Simulation summary

CCCCC* → CCCC* + C* on Ru(0001)
functional: rev-vdW-DF2
C–C distance at the transition state (breaking bond): 2.03 Å
TS imaginary mode frequency with a frozen slab (absolute value): 366 cm^-1
net atomic Bader charges summed over the adsorbate in the transition state: -1.59 e
zero-point energy contribution to the forward activation barrier: -0.04 eV

CC(O)CC(C)O* → CC(O)CCO* + C* on Mo(321)
functional: rev-vdW-DF2
C–C distance at the transition state (breaking bond): 2.06 Å
TS imaginary mode frequency with a frozen slab (absolute value): 391 cm^-1
net atomic Bader charges summed over the adsorbate in the transition state: -3.76 e
zero-point energy contribution to the forward activation barrier: -0.10 eV